Simulation summary

Zr₆Al₂GaC₃ (No. 12) by BEEF-vdW => density of states within about 0.4 eV of the Fermi level 0.407 states/eV per atom, energy of mixing from Zr2GaC and Zr2AlC in the R-3m structure 3.659 meV/atom
VSn₂S₂Se₄ (No. 156) by rVV10 => density of states within about 0.2 eV of the Fermi level 0.499 states/eV per atom, spin polarisation near the Fermi level 72.99 %, largest spin moment on one atom 1.393 μB